Simulation summary

* Hf3S2Se6Zr (Pm), freestanding sheet, 1 ML: HSE06+D3 energy of cleavage 0.24 J m⁻²
* ordered Mg0.2Cd0.8O, film, in (001) orientation,, ~9 Å thick: vdW-DF3-opt1 VBM depth below vacuum 5.12 eV
* In3Ga2P2Sb3 (R3m): r²SCAN+D4 formation enthalpy -0.19 eV per atom
* AuCa2Ga4Pd3 (P-4m2), Au_Ca^{0}, 30-atom simulation cell: MS-B86bl density of states within about 0.4 eV of the Fermi energy 0.460 states/eV per atom
* Pt5SSe7Te2 (P1), pair arrangement: intermediate: vdW-DF2 density of states within about 0.4 eV of the Fermi energy 0.286 states/eV per atom
* Br6HOs (C2/m): r²SCAN+D3(BJ) total magnetic moment per atom 0.38 μB per atom
* NbRhRuSc (F-43m), (110) face, t_film = 6.7 Å: DFT (r2SCAN) WF 4.25 eV
* AlAsGa4P4 (I-4): hybrid DFT (HSE06) calculated maximum bandgap in the neighbourhood of the Fermi energy 2.216 eV, calculated HOMO-LUMO energy gap ΔEHL 2.216 eV
* C40 VSi2 (P6422): PBEsol+DMFT largest paramagnetic-state d-shell local moment at long times 0.209 μ_B, highest instantaneous on-site magnetic moment of the d electrons 1.831 μ_B, ratio of the quasiparticle effective mass to the band mass 1.216
* Hf2PtS3Se3 (Cm), freestanding sheet, 1 ML: MS1 calculated minimum direct energy gap 1.170 eV
* Au3Ba2 (R-3m), (10-11) face, t_film = 12.2 Å: HSEsol density of states within about 0.2 eV of the Fermi energy 0.512 states/eV per atom
* AsBi3Se2 (C2/c), V_Bi^{0} (site 2 of 2), 36-atom simulation cell: DFT (PBEsol) density of states within about 0.4 eV of the Fermi energy 0.435 states/eV per atom
* KMnCl3 (P4/mbm), (100) surface, 3.4 Å film: HSE03 (remark: not the ground state) calculated energy gap 3.44 eV
* TiVO4 (I41md): PET-OMat-S (machine-learned potential) V/N 10.5 Å³ per atom
* Nb2RuSi2 (C2/m), V_Ru^{0}, 30-atom simulation cell: hybrid DFT (HSE06) calculated HOMO-LUMO energy gap ΔEHL 0.000 eV
* Rb2OsF2Cl4 (C2/m), neutral F interstitial, 36-atom cell, from the pure elements: SevenNet-l3i5 (machine-learned potential) ΔEf -1.17 eV
* CN3Nb2Ti2 (P4/mmm), (110) face, t_film = 6.5 Å: HISS (remark: doubtful: it includes the strain energy of another functional's geometry) surface energy 1.51 J m⁻²
* AuBaGeIn2 (I4mm), V_Au^{0}, 25-atom cell, μi = μi(pure element): r²SCAN+SOC (remark: doubtful: it includes the strain energy of another functional's geometry) ΔEf 1.52 eV
* As2BaGeSr (P21): PET-OMAD-S (machine-learned potential) formation enthalpy -0.87 eV per atom
* AuPSr (I-4m2): r²SCAN+SOC (remark: doubtful: it includes the strain energy of another functional's geometry) formation enthalpy -0.97 eV per atom
* YFePdSi2 (I-4m2), neutral Pd vacancy, 25-atom cell, from the pure elements: DFT (PBEsol) ΔEf 1.94 eV
* Cl2HRb3, film, in (11-20) orientation,, ~9 Å thick ({110} of the parent cubic lattice): hybrid DFT (HSE06) VBM depth below vacuum 4.43 eV
* Chevrel-phase Mo3Te4: r²SCANh calculated maximum bandgap in the neighbourhood of the Fermi energy 0.969 eV; vs lab value: band gap 0 eV (hR15, a metal, no gap)
* K2As3 (Fmmm), neutral As vacancy (site 1 of 2), 30-atom cell: M08-HX (remark: doubtful) calculated maximum bandgap in the neighbourhood of the Fermi energy 1.988 eV